Formula	System	Functional	Remark	Result
bare W(110) surface	reaction HfCp(NMe2)3 → C11H22HfN3* + H* (by C-H scission; HfCp(NMe2)3 = (cyclopentadienyl)tris(dimethylamido)hafnium) at a full inhibitor layer of aniline (bound by aniline → C6H6N* + ½ H2; 2.7 per nm²), less one molecule per cell,, at a gas pressure of 10 Pa, in a 1.48 nm² simulation cell	transition-state theory on optB88-vdW//r2SCAN+rVV10	not checked against measurements; an unconfirmed saddle; assumes that the H is carried off; its electronic state is in doubt; with estimated vibrations	log₁₀ of the net reaction rate per surface site (s⁻¹) at 150 °C, side reactions ignored 3.2; log₁₀ of the net reaction rate per surface site (s⁻¹) at 250 °C, side reactions ignored 1.3; log₁₀ of the net reaction rate per surface site (s⁻¹) at 350 °C, side reactions ignored -0.1
bare TiN(100) surface	reaction [C2F3O2]* + Mo(CO)6 → [C2F3O2]Mo(CO)5* + CO at a full inhibitor layer of CF3COOH (bound by CF3COOH → C2O2F3* + ½ H2; 5.6 per nm²), at a gas pressure of 10 Pa, in a 1.78 nm² simulation cell	transition-state theory on r2SCAN+rVV10	not checked against measurements; from a constrained structure, not a true saddle; the final products' energy is unknown; with estimated vibrations	log₁₀ of the net reaction rate per surface site (s⁻¹) at 150 °C, side reactions ignored -78.7; log₁₀ of the net reaction rate per surface site (s⁻¹) at 250 °C, side reactions ignored -64.1; log₁₀ of the net reaction rate per surface site (s⁻¹) at 350 °C, side reactions ignored -54.1
Mo(cht)(CO)3-dosed a-HfO2, 6.7 OH/nm², i.e. Mo(cht)(CO)3 → Mo(cht)(CO)2* + CO	reaction Mo(cht)(CO)2* + H2 → MoH(CO)2(cht·H)*, at a gas pressure of 10 Pa, in a 1.19 nm² simulation cell	transition-state theory on ωB97M-V//r2SCAN+rVV10	not checked against measurements; a barrierless path may exist; a lower path may exist; one patch of a glass that a learned potential made; the precursor's own reaction is doubtful; the product can fall back, so it assumes a further step that takes 1 s; the reference surface relaxed to a lower form; the saddle may be that of another motion; the surface rearranged as it relaxed	log₁₀ of the net reaction rate per surface site (s⁻¹) at 150 °C, side reactions ignored -15.2; log₁₀ of the net reaction rate per surface site (s⁻¹) at 250 °C, side reactions ignored -14.1; log₁₀ of the net reaction rate per surface site (s⁻¹) at 350 °C, side reactions ignored -13.6; log₁₀ of the net reaction rate per surface site (s⁻¹) at 450 °C, side reactions ignored -13.2
bare Ru(0001) surface	reaction [C3H4F3S]* + Ru(tmm)(CO)3 → [C3H4F3S]Ru(tmm)(CO)2* + CO (Ru(tmm)(CO)3 = tricarbonyl(trimethylenemethane)ruthenium) at a full inhibitor layer of CF3C2H4SH (bound by CF3C2H4SH → C3H4SF3* + ½ H2; 5.7 per nm²), at a gas pressure of 10 Pa, in a 1.57 nm² simulation cell	transition-state theory on rev-vdW-DF2//r2SCAN+rVV10	not checked against measurements; from a constrained structure, not a true saddle; its electronic state is in doubt; the final products' energy is unknown; with estimated vibrations	log₁₀ of the net reaction rate per surface site (s⁻¹) at 150 °C, side reactions ignored -118.5; log₁₀ of the net reaction rate per surface site (s⁻¹) at 250 °C, side reactions ignored -96.1; log₁₀ of the net reaction rate per surface site (s⁻¹) at 350 °C, side reactions ignored -80.8
a-SiO2 with an OH site density of 4.1 sites/nm²	reaction O-H* + RuO4 → O-RuO3(OH)* at a full inhibitor layer of (dimethylamino)dimethyl(octyl)silane (bound by SiMe2(nOct)(NMe2) + H* → SiC10H23* + C2H7N; 2.8 per nm²), at a gas pressure of 10 Pa, in a 1.45 nm² simulation cell	transition-state theory on rev-vdW-DF2//r2SCAN+rVV10	not checked against measurements; an unconfirmed saddle; one patch of a glass that a learned potential made; the product can fall back, so it assumes a further step that takes 1 s; the slab has a lower form; with estimated vibrations	log₁₀ of the net reaction rate per surface site (s⁻¹) at 150 °C, side reactions ignored -30.4; log₁₀ of the net reaction rate per surface site (s⁻¹) at 250 °C, side reactions ignored -26.9; log₁₀ of the net reaction rate per surface site (s⁻¹) at 350 °C, side reactions ignored -24.5
bare Cu(111)	reaction AlCl3 → AlCl2* + Cl* at a full inhibitor layer of aniline (bound by aniline → C6H6N* + ½ H2; 5.4 per nm²), less one molecule per cell,, 1.48 nm² cell, gas at 10 Pa	transition-state theory on optB88-vdW//r2SCAN+rVV10	not checked against measurements; from a constrained structure, not a true saddle; the product can fall back, so it assumes a further step that takes 1 s; the top may be a constrained point on the way into the layer; with estimated vibrations	log₁₀ of the net reaction rate per surface site (s⁻¹) at 150 °C, side reactions ignored -9.4; log₁₀ of the net reaction rate per surface site (s⁻¹) at 250 °C, side reactions ignored -9.8; log₁₀ of the net reaction rate per surface site (s⁻¹) at 350 °C, side reactions ignored -10.1
Mo(110) surface covered by half a monolayer of oxygen on triply coordinated sites in a (2×1) pattern	reaction Ru(tmm)(CO)3 → RuC6H6O2* + CO* (Ru(tmm)(CO)3 = tricarbonyl(trimethylenemethane)ruthenium) at a full inhibitor layer of butanethiol (bound by BuSH → C4H9S* + ½ H2; 5.0 per nm²), less one molecule per cell,, at a gas pressure of 10 Pa, in a 1.82 nm² simulation cell	transition-state theory on r2SCAN+rVV10	not checked against measurements; a higher saddle may lie on the way; an unconfirmed saddle; the product can fall back, so it assumes a further step that takes 1 s; the reference layer relaxed to a lower form; with estimated vibrations	log₁₀ of the net reaction rate per surface site (s⁻¹) at 150 °C, side reactions ignored -22.1; log₁₀ of the net reaction rate per surface site (s⁻¹) at 250 °C, side reactions ignored -20.3; log₁₀ of the net reaction rate per surface site (s⁻¹) at 350 °C, side reactions ignored -19.5